Calculated properties

r²SCAN-D4//ωB97X-D3(BJ) run on gas-phase electron-impact dissociative ionization e + IrOCl4 → IrOCl3⁺ + Cl + 2e (remark: not checked against measurements) finished: thermochemical threshold Eth(0 K) = 11.33 eV